Simulation summary

Within MACE-MPA-0+D3(BJ) (machine-learned potential), In4GaAl2P7 (R3m, no. 160) (under uniaxial strain of -3% in the [0001] direction) is found to have a volume per atom of 23.1 Å^3/atom.

LaYAl2O6 (I-42m, no. 121) (under uniaxial strain of -3.6% in the [100] direction) was studied in GGA-PBE, where its effective mass of electrons equals 0.62 m0.

Within PET-OMAD-S (machine-learned potential), MgZnO2 (R3m) (-2.25% biaxial strain in the (10-10) plane) is found to have a strain energy Es of 6.966 meV atom⁻¹ and an average in-plane stress (σxx + σyy)/2 (tensile > 0) of -4.180 GPa.

Ga4NSb3 (Amm2, no. 38) was studied in LAK, where its mean density of states in a window of roughly ±0.2 eV centred on EF equals 0.235 states/eV per atom.

Within PET-MAD-S 1.6 (machine-learned potential), PbZnSe2 (R-3m, no. 166) is found to have an arithmetic mean of the Voigt and Reuss shear moduli of 20.93 GPa, a polycrystalline Young's modulus (Hill) of 56.47 GPa, a second-order elastic constant C11 of 86.29 GPa, a second-order elastic constant C12 of 53.96 GPa, a second-order elastic constant C13 of 43.51 GPa and a second-order elastic constant C33 of 107.3 GPa.

Within GGA-PBEsol, ordered HfGe0.5Si1.5 (C2, no. 5) is found to have a volume per atom of 16.1 Å^3/atom.

Within GGA-PBE, a sheet of MnCl3 is found to have an average nearest-neighbor distance of 2.318 Å, a thickness t measured between outermost atomic centres of 2.665 Å, a lattice parameter a of 6.202 Å and an average Mn-site bond length (6 nearest neighbors) of 2.393 Å.

AuNiSn2 (P3m1, no. 156) was studied in SevenNet-l3i5 (machine-learned potential) (remark: without LO-TO splitting), where its highest-frequency Γ mode without LO–TO splitting equals 232 cm^-1.